r2SCAN+rVV10 run on BiCu3O4 (Ibam) finished: total magnetic moment per atom = 0.00 μ_B/atom
r2SCAN run on Hf3O4 (I-4m2) finished: total magnetic moment per atom = 0.00 μ_B/atom
r2SCAN run on A-site-ordered perovskite LaMn3Cr4O12 finished: total magnetic moment per atom = 0.00 μ_B/atom
r2SCAN+rVV10 run on Y2ScNi2Bi5 (Pm) finished: total magnetic moment per atom = 0.00 μ_B/atom
r2SCAN+U run on Fe2MoO6 (P2/c) finished: total magnetic moment per atom = 0.00 μ_B/atom
r2SCAN run on BaCrHfO6 (Pc) finished: total magnetic moment per atom = 0.00 μ_B/atom
r2SCAN run on Tl5Y3S12 (C2/m) finished: total magnetic moment per atom = 0.00 μ_B/atom
r2SCAN run on Sc3MgSi (I4/mcm) finished: total magnetic moment per atom = 0.00 μ_B/atom